With r2SCAN, we obtain for Ga4Ag5Ba2 (C2/m) a wavelength at the reflectance minimum of 660 nm and a minimum reflectance of the dip of 55 %.
With r2SCAN, we obtain for Zr5HfP6 (C2/m) a wavelength at the reflectance minimum of 580 nm and a minimum reflectance of the dip of 35 %.
Calculations on Sn2Ba4F (I4/mmm) with r2SCAN yield a wavelength at the reflectance minimum of 420 nm and a minimum reflectance of the dip of 30 %.
With r2SCAN, we obtain for PtY6P2Se3 (C2/m) a wavelength at the reflectance minimum of 560 nm and a minimum reflectance of the dip of 20 %.
With r2SCAN+rVV10, we obtain for CuY6Te5 (C2/m) a wavelength at the reflectance minimum of 500 nm and a minimum reflectance of the dip of 24 %.
With r2SCAN, we obtain for Nb2CSe (P63/mmc) a wavelength at the reflectance minimum of 420 nm and a minimum reflectance of the dip of 36 %.
With r2SCAN, we obtain for Fe2BaH6 (P6/mmm) a wavelength at the reflectance minimum of 440 nm and a minimum reflectance of the dip of 19 %.
Calculations on AlAgMg2 (Cmcm) with r2SCAN yield a wavelength at the reflectance minimum of 700 nm and a minimum reflectance of the dip of 74 %.
With r2SCAN, we obtain for Cu3MgSr2Ge4 (P-4m2) a wavelength at the reflectance minimum of 500 nm and a minimum reflectance of the dip of 31 %.
With r2SCAN, we obtain for double hexagonal close-packed Ce (P63/mmc) a wavelength at the reflectance minimum of 660 nm and a minimum reflectance of the dip of 69 %.
With r2SCAN, we obtain for Pt2O3 (platinum(III) oxide) (Cmmm) a wavelength at the reflectance minimum of 460 nm and a minimum reflectance of the dip of 29 %.
With r2SCAN, we obtain for Hf4LaN6 (Cmcm) a wavelength at the reflectance minimum of 700 nm and a minimum reflectance of the dip of 10 %.